First-principles data

With HSE06, we obtain for H(i) in cubic TiSrO3 a shortest H–O separation, defect charge +1 of 0.96 angstrom.
Calculations on interstitial H in HfO2 [Pca21] with DD-RSH-CAM yield a shortest H–O separation, defect charge +1 of 0.95 angstrom and a shortest H–Hf separation, defect charge -1 of 1.96 angstrom.
Calculations on H on O's site in ZrO2 [P42/nmc] with r2SCAN (remark: this charge state isn't settled) yield a shortest H–O separation, defect charge +3 of 0.98 angstrom, a magnitude of the H displacement from its lattice site for defect charge +3 of 1.97 angstrom, a shortest H–Zr separation, defect charge -3 of 1.91 angstrom and a magnitude of the H displacement from its lattice site for defect charge -3 of 1.29 angstrom.
Calculations on H(i) in rhombohedral AlLaO3 with DD-RSH-CAM (remark: this charge state isn't settled) yield a shortest H–O separation, defect charge +1 of 0.96 angstrom and a shortest H–La separation, defect charge -1 of 1.96 angstrom.
Calculations on H on F's site in rhombohedral YOF [R-3m] with DD-RSH-CAM yield a shortest H–O separation, defect charge +2 of 0.95 angstrom, a magnitude of the H displacement from its lattice site for defect charge +2 of 2.01 angstrom, a shortest H–Y separation, defect charge 0 of 2.40 angstrom, a magnitude of the H displacement from its lattice site for defect charge 0 of 0.06 angstrom, a shortest H–Y separation, defect charge -1 of 2.35 angstrom and a magnitude of the H displacement from its lattice site for defect charge -1 of 0.04 angstrom.
With DD-RSH-CAM, we obtain for H(O) in fluorite CeO2 (remark: this charge state isn't settled) a shortest H–O separation, defect charge +3 of 0.96 angstrom, a magnitude of the H displacement from its lattice site for defect charge +3 of 1.93 angstrom, a shortest H–Ce separation, defect charge +1 of 2.44 angstrom, a magnitude of the H displacement from its lattice site for defect charge +1 of 0.00 angstrom, a shortest H–Ce separation, defect charge 0 of 2.43 angstrom and a magnitude of the H displacement from its lattice site for defect charge 0 of 0.05 angstrom.